Ca2Au2Ga (C2/m, no. 12) was studied in DFT (r2SCAN), where its density of electronic states g(E) within roughly 0.4 eV on either side of the Fermi level equals 0.438 states/eV per atom and its largest normal-mode wavenumber at the simulation cell's Brillouin-zone center equals 202.2 cm^-1.

Within SCAN+rVV10, Fe6Al3VSi2 (Cmmm) (+0.8% uniaxial strain along [001]) is found to have a density of electronic states g(E) within roughly 0.4 eV on either side of the Fermi level of 0.675 states/eV per atom.

V3Cr2W7 (Immm) (+2.4% biaxial strain in the (100) plane) was studied in HSE12s, where its density of electronic states g(E) within roughly 0.4 eV on either side of the Fermi level equals 0.446 states/eV per atom, its strain energy per atom equals 21.15 meV atom⁻¹ and its avg. in-plane stress (+ = tension) equals 9.292 GPa.

GeSi9C2 (Pmm2, no. 25) (+0.8% uniaxial strain along [100]) was studied in DFT (LDA), where its density of electronic states g(E) within roughly 0.4 eV on either side of the Fermi level equals 0.066 states/eV per atom.

Within mTASK, Nb2TiSnS8 (P-1, no. 2) is found to have a density of electronic states g(E) within roughly 0.4 eV on either side of the Fermi level of 0.386 states/eV per atom.

CrCu3Te4 (P-43m, no. 215) was studied in DFT (r2SCAN), where its density of electronic states g(E) within roughly 0.4 eV on either side of the Fermi level equals 0.515 states/eV per atom, its DOS spin polarization near EF equals 24.74 %, its largest normal-mode wavenumber at the simulation cell's Brillouin-zone center equals 259.7 cm^-1 and its highest spin moment of any atom equals 2.586 μB.

Within DFT-PBEsol, Cu4SiGeTe6 (Cm, no. 8) is found to have a density of electronic states g(E) within roughly 0.4 eV on either side of the Fermi level of 0.222 states/eV per atom, a polycrystalline shear modulus in the Voigt-Reuss-Hill approximation of 24.22 GPa, a VRH-averaged elastic modulus E of 64.04 GPa, a largest normal-mode wavenumber at the simulation cell's Brillouin-zone center of 338.5 cm^-1, an excess enthalpy over a mechanical mixture of Imm2 Cu2GeTe3 and Imm2 Cu2SiTe3 of -0.960 meV atom⁻¹ and a Hill-averaged Poisson ratio of 0.322.

Within DFT-PBEsol, Y3ScAl4Ge4 (Cm, no. 8) is found to have a density of electronic states g(E) within roughly 0.4 eV on either side of the Fermi level of 0.317 states/eV per atom, a polycrystalline shear modulus in the Voigt-Reuss-Hill approximation of 56.66 GPa, a VRH-averaged elastic modulus E of 140.3 GPa, a largest normal-mode wavenumber at the simulation cell's Brillouin-zone center of 325.0 cm^-1, an excess enthalpy over a mechanical mixture of Cmcm ScAlGe and Cmcm YAlGe of 9.730 meV atom⁻¹ and a Hill-averaged Poisson ratio of 0.238.

Ir2PbGe (P-6m2, no. 187) was studied in DFT-PBEsol (remark: doubtful), where its density of electronic states g(E) within roughly 0.4 eV on either side of the Fermi level equals 0.434 states/eV per atom.

WTiC2 (P31m, no. 157) was studied in r2SCAN+SOC, where its density of electronic states g(E) within roughly 0.4 eV on either side of the Fermi level equals 0.409 states/eV per atom.

Within r2SCAN+rVV10, CaNi2PtAl2 (Cmmm) is found to have a density of electronic states g(E) within roughly 0.4 eV on either side of the Fermi level of 0.380 states/eV per atom and an excess enthalpy over a mechanical mixture of P6/mmm CaNi3Al2 and P6/mmm CaPt3Al2 of -44.66 meV atom⁻¹.

Within DFT-PBEsol, V5MoN6 (P-62m, no. 189) is found to have a density of electronic states g(E) within roughly 0.4 eV on either side of the Fermi level of 0.238 states/eV per atom, a polycrystalline shear modulus in the Voigt-Reuss-Hill approximation of 288.3 GPa, a VRH-averaged elastic modulus E of 685.0 GPa, an elastic stiffness coefficient c11 of 709.4 GPa, an elastic stiffness coefficient c12 of 171.2 GPa and an elastic stiffness coefficient c13 of 153.9 GPa.

Ta4Mo3 (P6/mmm, no. 191) was studied in HSE12, where its density of electronic states g(E) within roughly 0.4 eV on either side of the Fermi level equals 0.558 states/eV per atom.

MgZr2In3 (P4/mmm) was studied in optB86b-vdW, where its density of electronic states g(E) within roughly 0.4 eV on either side of the Fermi level equals 0.591 states/eV per atom.

elemental antimony (P4/mmm, no. 123) was studied in hybrid DFT (HSE06), where its density of electronic states g(E) within roughly 0.4 eV on either side of the Fermi level equals 0.441 states/eV per atom and its largest normal-mode wavenumber at the simulation cell's Brillouin-zone center equals 89.74 cm^-1.

Within WC, Rh4Ni2AlIn5 (I4/mmm) (on the lattice of Co4Ni2AlIn5) is found to have a density of electronic states g(E) within roughly 0.4 eV on either side of the Fermi level of 0.385 states/eV per atom.

Within DFT-PBEsol, Au3Ag (Fmmm, no. 69) (remark: doubtful: it relaxed to a cell whose proportions differ from the given one's by over 8%) is found to have a density of electronic states g(E) within roughly 0.4 eV on either side of the Fermi level of 0.283 states/eV per atom.

Within DFT-PBEsol, BeCu2GeSe4 (I-42m, no. 121) is found to have a density of electronic states g(E) within roughly 0.4 eV on either side of the Fermi level of 0.188 states/eV per atom, a polycrystalline shear modulus in the Voigt-Reuss-Hill approximation of 32.34 GPa, a VRH-averaged elastic modulus E of 84.52 GPa, an elastic stiffness coefficient c11 of 98.54 GPa, an elastic stiffness coefficient c12 of 57.02 GPa and an elastic stiffness coefficient c13 of 59.83 GPa.

Ga4Al2N3As3 (P-4m2, no. 115) was studied in hybrid DFT (HSE06), where its density of electronic states g(E) within roughly 0.4 eV on either side of the Fermi level equals 0.081 states/eV per atom.

Within DFT (LDA), nickel disilicide (Fm-3m, no. 225) is found to have a density of electronic states g(E) within roughly 0.4 eV on either side of the Fermi level of 0.275 states/eV per atom.

Mg3WAs3 (Cmcm, no. 63) was studied in HSE12s, where its density of electronic states g(E) within roughly 0.4 eV on either side of the Fermi level equals 0.281 states/eV per atom.

In the lab, unstrained MnPd (CuAuI type, P4/mmm) shows an ordered moment of 4.4 μB (for Mn, 298 K, neutron diffraction). CuAu-I-type MnPd (+3% uniaxial strain along [001], other dimensions held) was studied in DFT-PBEsol, where its density of electronic states g(E) within roughly 0.4 eV on either side of the Fermi level equals 0.570 states/eV per atom, its largest normal-mode wavenumber at the simulation cell's Brillouin-zone center equals 203.4 cm^-1, its highest spin moment of any atom equals 3.769 μB, its strain energy per atom equals 8.935 meV atom⁻¹ and its uniaxial stress σ (positive in tension) equals 6.551 GPa.

Within DFT-PBEsol, HfZr2Zn3Al6 (C2/m, no. 12) is found to have a density of electronic states g(E) within roughly 0.4 eV on either side of the Fermi level of 0.269 states/eV per atom, a polycrystalline shear modulus in the Voigt-Reuss-Hill approximation of 83.95 GPa, a VRH-averaged elastic modulus E of 201.9 GPa, a largest normal-mode wavenumber at the simulation cell's Brillouin-zone center of 353.0 cm^-1, an excess enthalpy over a mechanical mixture of P4/mmm HfZnAl2 and P4/mmm ZrZnAl2 of 0.054 meV atom⁻¹ and a Hill-averaged Poisson ratio of 0.203.

Ti3NbPdPt (I4/mmm) was studied in optB88-vdW, where its density of electronic states g(E) within roughly 0.4 eV on either side of the Fermi level equals 1.213 states/eV per atom.

Ru6Zn4SiGe (C2/m) was studied in optB88-vdW, where its density of electronic states g(E) within roughly 0.4 eV on either side of the Fermi level equals 0.979 states/eV per atom.

AuAgSn (Imm2) was studied in LDA (VWN), where its density of electronic states g(E) within roughly 0.4 eV on either side of the Fermi level equals 0.365 states/eV per atom.

MnCo3B2 (Fmm2, no. 42) was studied in DFT-PBEsol, where its density of electronic states g(E) within roughly 0.4 eV on either side of the Fermi level equals 0.872 states/eV per atom, its DOS spin polarization near EF equals -21.87 % and its highest spin moment of any atom equals 2.139 μB.

Ti8CN (Fm-3m, no. 225) was studied in DFT (LDA), where its density of electronic states g(E) within roughly 0.4 eV on either side of the Fermi level equals 1.209 states/eV per atom.

Ta4NiIr7 (C2/m) (+2% biaxial strain in the (001) plane) was studied in OFR2, where its density of electronic states g(E) within roughly 0.4 eV on either side of the Fermi level equals 0.594 states/eV per atom.

Within vdW-DF-cx, TaVIr6Al4 (I4/mmm) (+1.2% uniaxial strain along [001]) is found to have a density of electronic states g(E) within roughly 0.4 eV on either side of the Fermi level of 0.375 states/eV per atom.

In2Al5As4Bi3 (R3m, no. 160) (on the lattice of In2Al5As4Sb3) was studied in DFT (LDA), where its density of electronic states g(E) within roughly 0.4 eV on either side of the Fermi level equals 0.081 states/eV per atom.

aluminium diboride (P6/mmm, no. 191) was studied in DFT-PBEsol, where its density of electronic states g(E) within roughly 0.4 eV on either side of the Fermi level equals 0.125 states/eV per atom, its polarization-averaged intraband plasma energy equals 9.069 eV, its ωp (basal plane) equals 8.408 eV, its Drude plasma energy ħω_p along the c axis equals 10.26 eV, its orientation-averaged ρλ product equals 8.946 10⁻¹⁶ Ω m² and its product of resistivity and electron mean free path in the ab plane equals 10.69 10⁻¹⁶ Ω m².